Computed values

Calculations on BaLiP (space group P63/mmc) with HSE06 yield a density ρ of 3.820 g/cm3, a mean nearest-neighbour distance of 2.861 Å and a mean bond length at the Li site for 3-fold coordination of 2.598 Å.
Calculations on Ru2Ni2GeSi (space group P4mm) with r2SCAN yield a density ρ of 9.176 g/cm3, a mean nearest-neighbour distance of 2.361 Å, an a of 3.526 Å, a c-axis lattice parameter of 6.119 Å and a mean distance d_avg of the 13 nearest atoms from the Ru site of 2.778 Å.
With PBEsol, we obtain for Tl2InH3F6 (space group C2/m) a density ρ of 4.659 g/cm3, a mean nearest-neighbour distance of 1.552 Å, an a of 7.323 Å, a cell length b of 12.68 Å, a c-axis lattice parameter of 5.493 Å and a conventional unit cell angle β of 116.5 °.
With r2SCAN, we obtain for Mg5S3SeTe (space group R3m) a density ρ of 2.775 g/cm3, a mean nearest-neighbour distance of 2.501 Å, an a of 4.149 Å, a c-axis lattice parameter of 51.09 Å and a mean distance d_avg of the 4 nearest atoms from the Mg site of 2.550 Å.
With r2SCAN, we obtain for Na8Se3O (space group Pm-3m) a density ρ of 2.673 g/cm3, a mean nearest-neighbour distance of 2.672 Å, an a of 6.474 Å, a mean bond length at the Se site for 8-fold coordination of 2.876 Å and a mean bond length at the O site for 8-fold coordination of 2.604 Å.
Calculations on Li9Bi2Sb (space group Immm) with PBEsol yield a density ρ of 4.651 g/cm3, a mean nearest-neighbour distance of 2.834 Å, an a of 4.665 Å, a cell length b of 6.588 Å, a c-axis lattice parameter of 13.99 Å and a mean bond length at the Sb site for 8-fold coordination of 2.824 Å.
Calculations on La2NiPtBi2 (space group P-4m2) with r2SCAN yield a density ρ of 9.897 g/cm3, a mean nearest-neighbour distance of 2.939 Å, a mean bond length at the Ni site for 8-fold coordination of 2.933 Å and a mean bond length at the Pt site for 8-fold coordination of 2.983 Å.
With r2SCAN, we obtain for In2AlBSb4 (space group Amm2) a density ρ of 5.381 g/cm3, a mean nearest-neighbour distance of 2.539 Å, an a of 4.314 Å, a cell length b of 8.649 Å, a c-axis lattice parameter of 12.48 Å and an avg. 1NN shell distance (Sb site) of 2.558 Å.